Simulation summary

With PBE+U, we obtain for ZrTiSi2O8 (P-4m2) (remark: doubtful: it includes the strain energy of another functional's geometry) an enthalpy of mixing ΔH_mix from the F4̄3m end members TiSiO₄ and ZrSiO₄ of 3.864 meV per atom.